Calculated properties

H-capped silicon (100)-(2×1) surface, one H on each atom of the dimers, reaction GeH4 → GeH3* + H* (opening one of the surface's Si-Si bonds), 1.18 nm² cell / r2SCAN+rVV10 / Ge–Si separation at the saddle point for the bond that forms 2.73 Å / H–Si separation at the saddle point for the bond that forms 2.25 Å / d$_{TS}$(Ge–H) of the bond cleaved in the reaction 1.84 Å / Si-Si distance at the transition state, for a bond that the reaction breaks 3.12 Å / lower bound on the imaginary frequency of the transition state 950 1/cm / zero-point correction to the TS energy referenced to the separated reactants -0.05 eV